Simulation summary

EuY3Se4 in Pmmm was studied in r²SCAN, where its net magnetization equals 0.00 μ_B/atom.